First-principles data

Nb3CN2 in P-62m, No. 189 | WC (remark: doubtful: it includes the strain energy of another functional's geometry) | E_f: -1.00 eV/atom
Ag3Cu in P63/mmc | HSE06 | E_f: 0.06 eV/atom
Ag2HfBr4Cl2 in C2/m | LDA | E_f: -1.23 eV/atom
PbHg4S5 in Imm2 | LDA (remark: doubtful: it includes the strain energy of another functional's geometry) | E_f: -0.27 eV/atom
YCuInAl4 in P4/mmm, No. 123 | MS-B86bl | E_f: -0.25 eV/atom
Hf3TaSe6Te2 in P2/m, No. 10 | r²SCAN+D3(BJ) | E_f: -1.24 eV/atom
Sn2Ge2PAs3 in C2, No. 5 | r2SCAN | E_f: 0.16 eV/atom
CaCu2Au3 in P6/mmm, No. 191 | r2SCAN | E_f: -0.35 eV/atom